At the RPBE-D3//r2SCAN+rVV10 level, AlMe3 adsorbed on Si0.5Ge0.5(100), with OH on each dimer's Si and H on its Ge, on alternate sides of the row (coverage 0.82 per nm², reacted: split into AlC2H7O (with OH from the surface, unbound) and CH3 (on Si), 1 Al-C bond opened) (remark: not checked against measurements; one random arrangement of the alloy; counts from the monomer, though the vapour can be largely dimers; other products may be lower) shows a reactive chemisorption energy, gas-phase reference (negative = exothermic) of -1.52 eV. At the r2SCAN+rVV10 level, SiF4 on clean monoclinic HfO2(-111) (coverage 0.76 per nm², reacted: split into SiF3 (on Hf and O) and F (on Hf), 1 Si-F bond opened) (remark: not checked against measurements; other products may be lower) shows a reactive chemisorption energy, gas-phase reference (negative = exothermic) of -2.41 eV. At the r2SCAN+rVV10 level, MeSO3H adsorbed on TiN(111), with a full layer of NH in the places of the next N (coverage 1.08 per nm², reacted: split into CH3SO3 (unbound) and H (on N), 1 O-H bond opened) (remark: not checked against measurements; an idealized termination; other products may be lower) shows a reactive chemisorption energy, gas-phase reference (negative = exothermic) of -1.34 eV. According to RPBE-D3//r2SCAN+rVV10, SiHMe3 adsorbed on bare bixbyite In2O3(111) (coverage 0.56 per nm², reacted: split into SiC3H9 (on O) and H (on O), 1 Si-H bond opened) (remark: not checked against measurements; electrons probably enter the slab's conduction band, so it's sensitive to the cell and method; other products may be lower) has a reactive chemisorption energy, gas-phase reference (negative = exothermic) of -3.04 eV. At the ωB97M-V//r2SCAN+rVV10 level, acetylacetone (enol) adsorbed on hydroxylated bixbyite Y2O3(111), with 3.1 bridging OH per nm² (coverage 0.52 per nm², reacted: split into C5H7O2 (on Y) and H (on O), 1 O-H bond opened) (remark: not checked against measurements; other products may be lower) shows a reactive chemisorption energy, gas-phase reference (negative = exothermic) of -2.62 eV. According to rev-vdW-DF2//r2SCAN+rVV10, Si(nPr)Cl3 adsorbed on hydroxylated monoclinic ZrO2(-111), with 4.5 bridging OH per nm² (coverage 0.75 per nm², reacted: split into SiC3H7Cl2 (on O and Zr) and Cl (on Zr), 1 Si-Cl bond opened) (remark: not checked against measurements; other products may be lower) has a reactive chemisorption energy, gas-phase reference (negative = exothermic) of -2.11 eV. According to r2SCAN+rVV10, CH2 adsorbed on Si(111)-(1×1)-H with monolayer H termination of the top Si atoms (coverage 0.87 per nm², reacted: CH3 (with H from the surface, on Si)) (remark: not checked against measurements) has a reactive chemisorption energy, gas-phase reference (negative = exothermic) of -4.78 eV. According to ωB97M-V//r2SCAN+rVV10, MeCHO adsorbed on α-cristobalite SiO2(101) with 2.4 OSiMe3 and 2.4 OH per nm² (coverage 0.61 per nm², reacted: C3H7O (with CH3 from the surface, on Si)) (remark: not checked against measurements; one of several forms of this termination; other products may be lower) has a reactive chemisorption energy, gas-phase reference (negative = exothermic) of -1.96 eV. At the r2SCAN+rVV10 level, SiH2I2 adsorbed on hydroxylated hexagonal La2O3(0001), with 10.0 OH per nm² (coverage 0.83 per nm², reacted: split into SiH2I (on O) and I (on La), 1 I-Si bond opened) (remark: not checked against measurements; one of several forms of this termination; the surface is metastable, as it has a lower form; other products may be lower) shows a reactive chemisorption energy, gas-phase reference (negative = exothermic) of -3.26 eV. At the r2SCAN+rVV10 level, WCl5 adsorbed on bare Mo(110) (coverage 0.89 per nm², reacted: split into WCl (on Mo) and 4 × Cl (on Mo), 4 W-Cl bonds opened) (remark: this method missed its lab check; other products may be lower) shows a reactive chemisorption energy, gas-phase reference (negative = exothermic) of -8.46 eV. According to ωB97M-V//r2SCAN+rVV10, SiH3(NiPr2)/wz-ZnO(10-10), hydroxylated (terminal OH: 3.0 nm⁻², bridging OH: 3.0 nm⁻², H2O: 3.0 nm⁻²) (coverage 0.75 per nm², reacted: SiC6H18N (with H from the surface, on O), 1 Si-H bond opened and 1 N-H bond formed) (remark: not checked against measurements; other products may be lower) has a reactive chemisorption energy, gas-phase reference (negative = exothermic) of -0.99 eV. According to vdW-DF2, HCl on W(110) bearing a (2×1) half layer of O at threefold sites (coverage 0.88 per nm², reacted: split into Cl (on W) and H (on W), 1 Cl-H bond opened) (remark: not checked against measurements; other products may be lower) has a reactive chemisorption energy, gas-phase reference (negative = exothermic) of -1.45 eV. At the rev-vdW-DF2//r2SCAN+rVV10 level, HCOOH adsorbed on bare AlN(10-10) (coverage 1.08 per nm², reacted: split into CHO2 (on Al) and H (on N), 1 O-H bond opened) (remark: not checked against measurements; other products may be lower) shows a reactive chemisorption energy, gas-phase reference (negative = exothermic) of -4.01 eV. According to RPBE-D3//r2SCAN+rVV10, SiCl4 on bare tetragonal rutile GeO2(110) (coverage 0.93 per nm², reacted: split into SiCl3 (on O) and Cl (on Ge), 1 Si-Cl bond opened) (remark: not checked against measurements; depends on the slab's thickness; other products may be lower) has a reactive chemisorption energy, gas-phase reference (negative = exothermic) of -1.43 eV. At the r2SCAN+rVV10 level, SiMe3(OMe) adsorbed on bare RuO2(110) (coverage 0.85 per nm², reacted: split into SiC3H9 (on O) and CH3O (on Ru), 1 Si-O bond opened) (remark: this method missed its lab check; the slab's magnetism is unchecked; the slab's magnetism is probably much exaggerated; other products may be lower) shows a reactive chemisorption energy, gas-phase reference (negative = exothermic) of -2.37 eV. According to rev-vdW-DF2, Si(OEt)4 adsorbed on Ir(111), with a quarter layer of O in fcc hollows (2×2) (coverage 0.98 per nm², reacted: split into SiC6H15O3 (on Ir and O) and C2H5O (on Ir), 1 Si-O bond opened) (remark: not checked against measurements; other products may be lower) has a reactive chemisorption energy, gas-phase reference (negative = exothermic) of -1.29 eV. According to rev-vdW-DF2, PH3 adsorbed on Ru(0001), with a quarter layer of O in hcp hollows (2×2) (coverage 0.99 per nm², reacted: split into PH2 (on Ru) and H (on Ru), 1 P-H bond opened) (remark: not checked against measurements; other products may be lower) has a reactive chemisorption energy, gas-phase reference (negative = exothermic) of -1.87 eV. According to vdW-DF2, InEt3 adsorbed on bare Cu(111) (coverage 0.67 per nm², reacted: split into InC4H10 (on Cu) and C2H5 (on Cu), 1 In-C bond opened) (remark: the same calculation in r2SCAN+rVV10 missed its lab check; other products may be lower) has a reactive chemisorption energy, gas-phase reference (negative = exothermic) of -0.98 eV. At the rev-vdW-DF2//r2SCAN+rVV10 level, CF2 on hydroxylated β-Ga2O3(010) (5.8 terminal and 5.8 bridging OH per nm²) (coverage 0.73 per nm², reacted: CHOF2 (with OH from the surface, on Ga)) (remark: not checked against measurements; other products may be lower) shows a reactive chemisorption energy, gas-phase reference (negative = exothermic) of -1.91 eV. According to RPBE-D3//r2SCAN+rVV10, BCl3 adsorbed on bare Ge(100), with buckled dimers (p(2×2)) (coverage 0.78 per nm², reacted: split into BCl2 (on Ge) and Cl (on Ge), 1 B-Cl bond opened) (remark: the same calculation in r2SCAN+rVV10 missed its lab check; other products may be lower) has a reactive chemisorption energy, gas-phase reference (negative = exothermic) of -1.15 eV. According to vdW-DF2, HCl adsorbed on the clean NiSi(010) surface, indexed in the Pnma setting with b shortest (coverage 0.89 per nm², reacted: split into Cl (on Si) and H (on Si), 1 Cl-H bond opened) (remark: not checked against measurements; the thin slab distorts; the surface is metastable, as it has a lower form; other products may be lower) has a reactive chemisorption energy, gas-phase reference (negative = exothermic) of -1.76 eV. According to rev-vdW-DF2, clean RuAl(110) with adsorbed SiH2 (coverage 1.00 per nm², reacted: split into SiH (on Ru) and H (on Ru), 1 Si-H bond opened) (remark: the same calculation in r2SCAN+rVV10 missed its lab check; other products may be lower) has a reactive chemisorption energy, gas-phase reference (negative = exothermic) of -4.71 eV. According to RPBE, the F adatom on Co(0001) with 1 ML of fcc-site H (coverage 1.19 per nm², reacted: HF (with H from the surface, unbound)) (remark: not checked against measurements; other products may be lower) has a reactive chemisorption energy, gas-phase reference (negative = exothermic) of -3.48 eV. At the RPBE-D3//r2SCAN+rVV10 level, GaMe3 adsorbed on bare GaAs(110) (coverage 0.74 per nm², reacted: split into GaC2H6 (on As) and CH3 (on Ga), 1 Ga-C bond opened) (remark: the same calculation in r2SCAN+rVV10 missed its lab check; other products may be lower) shows a reactive chemisorption energy, gas-phase reference (negative = exothermic) of -1.17 eV. At the rev-vdW-DF2//r2SCAN+rVV10 level, acetic acid adsorbed on bare amorphous InGaZnO4 (coverage 0.86 per nm², reacted: split into C2H3O2 (on In and Zn) and H (on O), 1 O-H bond opened) (remark: not checked against measurements; one small patch, and a learned potential made the glass; other products may be lower) shows a reactive chemisorption energy, gas-phase reference (negative = exothermic) of -2.00 eV. According to r2SCAN+rVV10, O3 adsorbed on bare CoSi2(111), ending in a Si-Co-Si trilayer (coverage 0.91 per nm², reacted: split into 2 × O (on Si) and O (on Co and Si), 2 O-O bonds opened) (remark: not checked against measurements; other products may be lower) has a reactive chemisorption energy, gas-phase reference (negative = exothermic) of -11.93 eV. According to rev-vdW-DF2//r2SCAN+rVV10, SiH2 on fluorinated alpha-Al2O3(0001) with 15.3 bridge-bonded F per nm² (coverage 0.73 per nm², reacted: SiH2F (with F from the surface, on Al)) (remark: not checked against measurements; other products may be lower) has a reactive chemisorption energy, gas-phase reference (negative = exothermic) of -0.50 eV. At the HSE06-D3//r2SCAN+rVV10 level, AlMe2Cl adsorbed on bare tetragonal SrTiO3(001), TiO2-ended (coverage 0.83 per nm², reacted: split into AlCH3 (on O and Sr), CH3 (on Ti) and Cl (on Ti), 1 Al-C and 1 Al-Cl bonds opened) (remark: not checked against measurements; the real surface's reconstruction is left out; counts from the monomer, though the vapour can be largely dimers; other products may be lower) shows a reactive chemisorption energy, gas-phase reference (negative = exothermic) of -3.76 eV. At the HSE06-D3//r2SCAN+rVV10 level, InMe3 adsorbed on bare rutile TiO2(110) (coverage 0.87 per nm², reacted: split into InC2H6 (on O) and CH3 (on O), 1 In-C bond opened) (remark: not checked against measurements; electrons probably enter the slab's conduction band, so it's sensitive to the cell and method; depends on the slab's thickness; other products may be lower) shows a reactive chemisorption energy, gas-phase reference (negative = exothermic) of -1.08 eV. According to vdW-DF2, AlEt3 adsorbed on bare Ni(111) (coverage 1.20 per nm², reacted: split into AlC4H10 (on Ni) and C2H5 (on Ni), 1 Al-C bond opened) (remark: the same calculation in r2SCAN+rVV10 missed its lab check; counts from the monomer, though the vapour can be largely dimers; other products may be lower) has a reactive chemisorption energy, gas-phase reference (negative = exothermic) of -1.07 eV. At the HSE06-D3//r2SCAN+rVV10 level, 2,2,6,6-tetramethyl-3,5-heptanedione (enol) adsorbed on bare Cu2O(111) (coverage 0.81 per nm², reacted: split into C11H19O2 (on Cu) and H (on O), 1 O-H bond opened) (remark: other products may be lower) shows a reactive chemisorption energy, gas-phase reference (negative = exothermic) of -2.15 eV. At the HSE06-D3//r2SCAN+rVV10 level, clean MgO(100) with adsorbed HCl (coverage 0.71 per nm², reacted: split into Cl (on Mg) and H (on O), 1 Cl-H bond opened) (remark: not checked against measurements) shows a reactive chemisorption energy, gas-phase reference (negative = exothermic) of -1.49 eV.